First-principles data

When the antiphase boundary on (110) in BAs [F-43m] (after sliding sideways from the ideal structure, with 2×10²⁰ free electrons per cm³) is calculated with HSE06 on r²SCAN geometries (remark: not checked against measurements; the cell has little or no gap), the fault energy per unit area is 306 mJ/m².
When the deformation-type intrinsic stacking fault (I2) on (0001) in a random hcp Ru0.5Re0.5 alloy (solute atoms not allowed to segregate) is calculated with PBEsol on r²SCAN geometries (remark: the same calculation in r2SCAN missed its lab check), the stacking fault energy is 529 mJ/m².